Calculated properties

compound; space group; method; N(E) within ~0.2 eV of E_F [states/eV per atom]; spin polarization near E_F [%]; maximum atom-resolved spin moment [Bohr magnetons]
Co5Al; P-62m; DFT (r2SCAN); 0.679; -58.00; 1.808